DFT results

Task: estimate the DFT-HSE06 result for La on Zr's site next to a vacancy of O in monoclinic ZrO2 (P21/c) (charge +2, spin 1/2, on the O site with 3 Zr at a mean 2.09 Å, about C1 symmetry, nucleus: Zr with 7 O at 2.04 to 2.25 Å, 2.21 Å from the atom with the most spin) (remark: the isotropic part is numerically unsure by about 3 MHz; the isotropic part lacks core polarization).
Answer: isotropic ⁹¹Zr hyperfine coupling a 8.83 MHz